| crystal | space group | case | method | Mössbauer quadrupole splitting of gold [mm/s] | main component V$_{zz}$ of the EFG tensor at Au [×10²¹ V/m²] | electric field gradient asymmetry η at the gold nucleus |
|---|---|---|---|---|---|---|
| Ba$_{2}$AuSb$_{3}$ (barium gold antimonide) | No. 69 | recoil-free γ-ray resonance absorption by gold-197 | r²SCAN+rVV10 | 2.93 | 25.9 | 0.63 |